* Ru2Al3 [#139], Cu impurity, chemical-potential range limited by precipitation of the pure elements or by vacancies forming spontaneously, without other compounds as competing phases: PBEsol on r2SCAN geometries (remark: the same calculation in r2SCAN missed its lab check; this route is in doubt) equilibrium activation energy Q for diffusion via Ru vacancies in the Ru-rich limit, measured from its lowest-energy site 5.92 eV, Ru-rich equilibrium activation enthalpy of diffusion via V_Al, with its most stable site as the zero of energy 2.85 eV, Al-rich equilibrium activation enthalpy of diffusion via V_Ru, with its most stable site as the zero of energy 3.72 eV, equilibrium activation energy Q for diffusion via Al vacancies in the Al-rich limit, measured from its lowest-energy site 6.24 eV
* RuTi [#221], Sn impurity, chemical-potential range limited by precipitation of the pure elements or by vacancies forming spontaneously, without other compounds as competing phases: RPBE on r2SCAN geometries (remark: the same calculation in r2SCAN missed its lab check; this route is in doubt) equilibrium activation energy Q for diffusion via Ru vacancies in the Ru-rich limit, measured from its lowest-energy site 8.79 eV, Ru-rich equilibrium activation enthalpy of diffusion via V_Ti, with its most stable site as the zero of energy 4.29 eV, Ti-rich equilibrium activation enthalpy of diffusion via V_Ru, with its most stable site as the zero of energy 4.79 eV, equilibrium activation energy Q for diffusion via Ti vacancies in the Ti-rich limit, measured from its lowest-energy site 6.22 eV